Simulation summary

compound & space group & system & method & remark & result \\
\hline
cubic ordered In$_{0.75}$Al$_{0.25}$As & P$\bar{4}$3m, cubic & point defect Ca$_\text{Al}$, an ordered alloy, in the growth that favours it most, with chemical potentials relative to the elements of -2.58 eV for Ca and -1.17 eV for Al & r2SCAN+rVV10 with HSE06 band edges & not converged with the cell's size; not checked against measurements & ΔE$_f$(q = -1) with the Fermi energy at the VBM 2.06 eV; midgap formation energy 1.54 eV \\
Mg3CdTe4 & P-43m & Bi on Te's site, an ordered alloy, with the pure elements as reservoirs & HSE06 hybrid DFT & not checked against measurements & ΔE$_f$(q = -1) with the Fermi energy at the VBM 3.88 eV \\
cubic ordered Mg$_{0.125}$Zn$_{0.875}$Se & F$\bar{4}$3m, cubic & point defect K$_\text{i}$, an ordered alloy, in the growth that favours it most, with chemical potentials relative to the elements of -1.4 eV for K & r2SCAN with HSE06 band edges + a hydrogenic model with r2SCAN's band mass & a lower state may be missing; not checked against measurements & ΔE$_f$(q = 0) with the Fermi energy at the VBM 3.70 eV \\
β-Ga$_2$O$_3$ & - & point defect Ir$_\text{Ga}$, on the 4i site with 6 O neighbours at a mean 2.00 Å, with the pure elements as reservoirs & HSE06 hybrid DFT & a hybrid suits this metal reservoir poorly; not checked against measurements & ΔE$_f$(q = +2) with the Fermi energy at the VBM 0.13 eV \\
cubic Dy$_2$O$_3$ & Ia$\bar{3}$, cubic & point defect Ta$_\text{Dy}$, on the 24d site with 6 O neighbours at a mean 2.28 Å, in the growth that favours it most, with chemical potentials relative to the elements of 0 eV for Ta and -2.35 eV for Dy & r2SCAN with HSE06 band edges & the guest's 4f shell is frozen; not checked against measurements & ΔE$_f$(q = +1) with the Fermi energy at the VBM -2.40 eV; ΔE$_f$(q = 0) with the Fermi energy at the VBM 2.23 eV; midgap formation energy -1.55 eV \\
zincblende ZnTe & - & point defect P$_\text{i}$, in the growth that favours it most, with chemical potentials relative to the elements of 0 eV for P & r2SCAN+rVV10 with HSE06 band edges & a lower state may be missing; not checked against measurements & ΔE$_f$(q = +2) with the Fermi energy at the VBM 2.40 eV \\
t-ZrO$_2$ & - & point defect Be$_\text{Zr}$, in the growth that favours it most, with chemical potentials relative to the elements of -4.85 eV for Be and -8.96 eV for Zr & r2SCAN with HSE06 band edges & not checked against measurements & ΔE$_f$(q = +2) with the Fermi energy at the VBM 0.94 eV; ΔE$_f$(q = 0) with the Fermi energy at the VBM 4.28 eV \\
cubic SrTiO3 & Pm-3m & Co on Sr's site, in the growth that favours it most, with chemical potentials relative to the elements of 0 eV for Co and -4.79 eV for Sr & r2SCAN with HSE06 band edges & not checked against measurements & ΔE$_f$(q = +2) with the Fermi energy at the VBM -0.97 eV; ΔE$_f$(q = 0) with the Fermi energy at the VBM 1.35 eV; ΔE$_f$(q = -1) with the Fermi energy at the VBM 4.25 eV; midgap formation energy 1.35 eV \\